Computed values

crystal; symmetry; case; method; remark; smallest-magnitude principal value of the ¹²¹Sb hyperfine tensor [MHz]; ¹²¹Sb HFC tensor principal value (intermediate in magnitude) [MHz]; antimony-121 hyperfine interaction principal value of greatest magnitude [MHz]
rutile SnO2; P42/mnm; In on Sn's site next to Sb on Sn's site, charge +1, spin 1/2, about Cs symmetry, nucleus: Sb with 6 O at 1.96 to 2.01 Å, part of the defect, 5.08 Å from the atom with the most spin; DFT-HSE06; the isotropic part lacks core polarization; 0.13; -0.25; -0.34